(101) defect stannite ZnIn2Se4 surface in #121, 5.1 Å thick film; r²SCAN; average nearest-neighbor distance: 2.525 angstrom; height difference between the highest and lowest nuclei in the film: 3.688 angstrom; shortest interatomic distance d_min: 2.509 angstrom